the reaction Al(C2H5)(hfac)* → Al(hfac)* + C2H5* on Al/Cu-terminated θ-CuAl2(101), hfac: hexafluoroacetylacetonate; r2SCAN+rVV10//rev-vdW-DF2 (remark: the same calculation in rev-vdW-DF2 missed its lab check); activation barrier from the adsorbed reactant 0.69 eV
Rh(acac)(CO)₂(a) → Rh(acac)(CO)(a) + CO(a) over Rh(211) carrying a preadsorbed Al layer of 5.6 per nm², 1.78 nm² cell, acac: acetylacetonate; rev-vdW-DF2 (remark: this method missed its lab check on clean surfaces' barriers; it may split as it lands); activation barrier from the adsorbed reactant 0.21 eV
reaction CHCCHC* → 2 CHC* on Ni/Si-terminated NiSi(010) (axes b < a < c); r2SCAN+rVV10//rev-vdW-DF2 (remark: the same calculation in rev-vdW-DF2 missed its lab check; the surface itself rearranges); activation barrier from the adsorbed reactant 1.39 eV
Cl transfer to the surface (SiH₂Cl₂* → SiH₂Cl* + Cl*) on the Si-terminated Mo₃Si(110) slab with a preadsorbed I layer of 5.9 atoms nm⁻², lateral cell area: 1.35 nm²; rev-vdW-DF2 (remark: this method missed its lab check on clean surfaces' barriers; an adsorbed state may be short-lived; the saddle has no imaginary mode on a rigid slab; the layer rearranges into a higher form than its reference, and a lower one may exist; DFT didn't follow the whole path); activation barrier from the adsorbed reactant 1.85 eV
reaction NiCp(NO)* → Ni(cyclo[CCHCHCHCH])(NO)* + H* on Al/Ni-terminated NiAl(110) precovered with 4.3 C2H5 per nm², lateral cell area: 0.94 nm²; rev-vdW-DF2 (remark: this method missed its lab check on clean surfaces' barriers; the layer rearranges into a higher form than its reference, and a lower one may exist; the barrier may be too high, as the path starts above the reactants' lowest state); activation barrier from the adsorbed reactant 1.78 eV
C2* decomposition to 2 C* over Ni₂Al₃(101̄1) with Al termination; RPBE//rev-vdW-DF2 (remark: the saddle has no imaginary mode on a rigid slab; a much lower path may exist); activation barrier from the adsorbed reactant 2.17 eV
reaction Ir(C2H4)2(acac)* → Ir(CH3C(O)CC(CH3)O)(C2H4)2* + H* on Ir(211) precovered with 4.4 Al per nm², 1.82 nm² cell, acac: acetylacetonate; RPBE//rev-vdW-DF2 (remark: an adsorbed state may be short-lived; the barrier may be far too high, as the path may not begin at the reactant's lowest pose); activation barrier from the adsorbed reactant 0.17 eV
AlH(CH₃)₂* → AlH(CH₃)* + CH₃* on the (111) face of Al₃Sc, Al/Sc-terminated, with 8.6 CH₃ nm⁻² preadsorbed, lateral cell area: 1.16 nm²; RPBE//rev-vdW-DF2; activation barrier from the adsorbed reactant 2.37 eV; energy of the transition state relative to the gas-phase reactant 2.40 eV
elementary step SiI₃N(C(CH₃)(NCH₃))(CH₃)* → SiI₃* + Me-amd* on CoSi₂(110) with mixed Co/Si termination, Me-amd: N,N'-dimethylacetamidinate; rev-vdW-DF2 (remark: this method missed its lab check; a lower, chelated state may have been missed; the saddle is mainly another motion than the bond's breaking; further bonds break past the saddle); activation barrier from the adsorbed reactant 0.34 eV
MoCl₅* dissociation to MoCl₄* + Cl* on the (112) face of Si-terminated tetragonal MoSi₂ carrying 3.2 N(CH₃)₂ per nm², lateral cell area: 1.24 nm²; r2SCAN+rVV10//rev-vdW-DF2 (remark: the same calculation in rev-vdW-DF2 missed its lab check on clean surfaces' barriers); activation barrier from the adsorbed reactant 0.59 eV; energy of the transition state relative to the gas-phase reactant -2.18 eV; energy of the transition state less that on the clean surface, both relative to the gas 1.61 eV
dissociation of adsorbed TiO into adsorbed Ti and adsorbed O on N/Ti-terminated TiN(100); RPBE//rev-vdW-DF2; activation barrier from the adsorbed reactant 2.17 eV
AlCl₃* → AlCl₂* + Cl* step on Al-terminated Al₃Ti(110) at a N(CH₃)₂ precoverage of 3.6 nm⁻², lateral cell area: 1.4 nm²; rev-vdW-DF2 (remark: this method missed its lab check on clean surfaces' barriers; the barrier may be too high, as the path starts above the reactants' lowest state); activation barrier from the adsorbed reactant 1.33 eV; energy of the transition state relative to the gas-phase reactant -0.40 eV; energy of the transition state less that on the clean surface, both relative to the gas 1.43 eV
reaction SiH2Cl2* → SiH2Cl* + Cl* on Si-terminated C54-TiSi2(111) precovered with 3.9 (Cp) per nm², lateral cell area: 1.82 nm²; RPBE//rev-vdW-DF2 (remark: the layer has a lower arrangement that the search missed; the barrier may be too high, as the path starts above the reactants' lowest state; only an estimate, as no saddle converged; further bonds break past the saddle; the reactant is unbound in this method, so this means little); activation barrier from the adsorbed reactant 1.43 eV
reaction CH₃CH₂I* → C₂H₅* + I* on Ru(0001) precovered with 1.3 DMPD per nm², 1.59 nm² cell, dmpd: 2,4-dimethylpentadienyl; rev-vdW-DF2 (remark: this method missed its lab check on clean surfaces' barriers; further bonds break past the saddle); activation barrier from the adsorbed reactant 0.18 eV; reverse activation barrier from the separately adsorbed products 1.74 eV
CH₃NCH₂* → CH₂NCH₂* + H* on Pt(111); optB88-vdW//rev-vdW-DF2 (remark: the same calculation in rev-vdW-DF2 missed its lab check); activation barrier from the adsorbed reactant 0.74 eV; energy of the transition state relative to the gas-phase reactant -0.81 eV
fragmentation of surface-bound Mo(NH₃)(PF₃)₄ into surface-bound Mo(PF₃)₄ and NH₃ on the (001) face of beta-Mo₂N terminated by molybdenum and nitrogen; optB88-vdW//rev-vdW-DF2 (remark: the same calculation in rev-vdW-DF2 missed its lab check; further bonds break past the saddle); activation barrier from the adsorbed reactant 0.44 eV
reaction Cu(vtms)* → Cu* + vtms* on Cu(111), vtms: vinyltrimethylsilane, SiC5H12; RPBE//rev-vdW-DF2 (remark: DFT didn't follow the whole path; the top lies below the separated reactants or products); activation barrier from the adsorbed reactant 0.84 eV
reaction Sc(Me-amd)3* → Sc(Me-amd)2* + Me-amd* on Sc/Si-terminated ScSi(010) (axes c < a < b), Me-amd: N,N'-dimethylacetamidinate; r2SCAN+rVV10//rev-vdW-DF2 (remark: the same calculation in rev-vdW-DF2 missed its lab check; DFT didn't follow the whole path); activation barrier from the adsorbed reactant 0.92 eV; energy of the transition state relative to the gas-phase reactant -3.31 eV
the reaction RhCl(CO)* → RhCl* + CO* on Si-terminated MnP-type RhSi(011) (axes b < a < c) precovered with 3.8 Cl per nm², 1.58 nm² cell; optB88-vdW//rev-vdW-DF2 (remark: the same calculation in rev-vdW-DF2 missed its lab check on clean surfaces' barriers; the barrier may be too high, as the path starts above the reactants' lowest state; the saddle has no imaginary mode on a rigid slab); activation barrier from the adsorbed reactant 1.01 eV; reverse activation barrier from the separately adsorbed products 0.69 eV
bond scission in RuCl₄* yielding RuCl₃* + Cl* on Al-terminated RuAl(100) after adsorption of an additional 14.9 Al atoms nm⁻², lateral cell area: 1.07 nm²; rev-vdW-DF2 (remark: this method missed its lab check on clean surfaces' barriers; an adsorbed state may be short-lived; the saddle has no imaginary mode on a rigid slab; the layer is metastable; the saddle is mainly another motion than the bond's breaking); activation barrier from the adsorbed reactant 0.10 eV
reaction CHCHC* → CHC* + CH* on Ni-terminated δ-Ni2Si(100) (axes b < a < c) precovered with 15.3 Si per nm², lateral cell area: 1.05 nm²; rev-vdW-DF2 (remark: this method missed its lab check on clean surfaces' barriers; the surface itself rearranges); activation barrier from the adsorbed reactant 2.02 eV; reverse activation barrier from the separately adsorbed products 2.18 eV; energy of the transition state less that on the clean surface, both relative to the gas -0.01 eV
the reaction ZrCpCl3* → ZrCpCl2* + Cl* on Si-terminated ZrSi2(021) (axes c < a < b); rev-vdW-DF2 (remark: this method missed its lab check; the barrier may be too low, as DFT didn't follow the whole path); activation barrier from the adsorbed reactant 0.13 eV; energy of the transition state relative to the gas-phase reactant -1.42 eV
elementary step AlI₃* → AlI₂* + I* on CoAl(110) (Al/Co termination, Cl precoverage 6.6 nm⁻²), lateral cell area: 0.91 nm²; r2SCAN+rVV10//rev-vdW-DF2 (remark: the same calculation in rev-vdW-DF2 missed its lab check on clean surfaces' barriers; the energy of spin polarization is rev-vdW-DF2's; the layer rearranges into a higher form than its reference, and a lower one may exist; the saddle has no imaginary mode on a rigid slab; the slab's lower magnetic state isn't used); activation barrier from the adsorbed reactant 0.92 eV
C₂H₆_ads → C₂H₅_ads + H_ads on silicon-terminated Mo₅Si₃(110); rev-vdW-DF2 (remark: this method missed its lab check; the barrier may be too low, as DFT didn't follow the whole path); activation barrier from the adsorbed reactant 0.99 eV; energy of the transition state relative to the gas-phase reactant 0.75 eV
HfSi(210) surface reaction CHOH* → HCO* + H* (Si-terminated slab, cell edges b < c < a); r2SCAN+rVV10//rev-vdW-DF2 (remark: the same calculation in rev-vdW-DF2 missed its lab check); activation barrier from the adsorbed reactant 0.82 eV
reaction AlH2(hfac)* → AlH(hfac)* + H* on Al/Cu-terminated η2-CuAl(001) (axes b < c < a), hfac: hexafluoroacetylacetonate; optB88-vdW//rev-vdW-DF2 (remark: the same calculation in rev-vdW-DF2 missed its lab check); activation barrier from the adsorbed reactant 0.58 eV; energy of the transition state relative to the gas-phase reactant -3.02 eV
SiH₃Cl* dissociation to SiH₃* + Cl* on the (112) face of Si-terminated tetragonal WSi₂ carrying 4.8 CH₃ per nm², lateral cell area: 1.24 nm²; r2SCAN+rVV10//rev-vdW-DF2 (remark: the same calculation in rev-vdW-DF2 missed its lab check on clean surfaces' barriers; the barrier may be too high, as the path starts above the reactants' lowest state; the surface itself rearranges; the layer rearranges into a higher form than its reference, and a lower one may exist; DFT didn't follow the whole path); activation barrier from the adsorbed reactant 1.75 eV; reverse activation barrier from the separately adsorbed products 1.42 eV; energy of the transition state relative to the gas-phase reactant 1.50 eV
the reaction CCHCHCHCC* → CHCHCHC* + C2* on Si-terminated TiSi(210) (axes b < c < a); RPBE//rev-vdW-DF2 (remark: a much lower path may exist); activation barrier from the adsorbed reactant 1.72 eV
dissociation of adsorbed CH₃CH(CH₃)OH into adsorbed CH₃C(CH₃)OH and H on F-precovered Mo(110) (10.7 F atoms per nm²), lateral cell area: 1.12 nm²; RPBE//rev-vdW-DF2 (remark: the layer has a lower arrangement that the search missed; the barrier may be too high, as the path starts above the reactants' lowest state; the barrier may be too low, as DFT didn't follow the whole path); activation barrier from the adsorbed reactant 1.71 eV
reaction AlH3(N(CH3)3)* → AlH2(N(CH3)3)* + H* on Al-terminated γ-TiAl(110) precovered with 17.5 Al per nm², lateral cell area: 1.37 nm²; r2SCAN+rVV10//rev-vdW-DF2 (remark: the same calculation in rev-vdW-DF2 missed its lab check on clean surfaces' barriers; the slab's lower magnetic state isn't used); activation barrier from the adsorbed reactant 0.39 eV; energy of the transition state relative to the gas-phase reactant -1.18 eV; energy of the transition state less that on the clean surface, both relative to the gas 0.75 eV
the reaction C2H2* → CHC* + H* on Ru/Si-terminated CsCl-type RuSi(110) precovered with 14.4 Si per nm², 0.97 nm² cell; r2SCAN+rVV10//rev-vdW-DF2 (remark: the same calculation in rev-vdW-DF2 missed its lab check on clean surfaces' barriers; the surface itself rearranges; an adsorbed state may be short-lived; the barrier may be too high, as the path starts above the reactants' lowest state; the barrier may be too low, as DFT didn't follow the whole path); activation barrier from the adsorbed reactant 1.96 eV
SiH₂Cl₂* → SiHCl₂* + H* step on Si-terminated NbSi₂(101̄2) at a N(CH₃)₂ precoverage of 3.9 nm⁻², lateral cell area: 1.53 nm²; rev-vdW-DF2 (remark: this method missed its lab check on clean surfaces' barriers; an adsorbed state may be short-lived; it may split as it lands; the surface itself rearranges; the layer rearranges into a higher form than its reference, and a lower one may exist; getting through the layer probably has a higher barrier); activation barrier from the adsorbed reactant 0.13 eV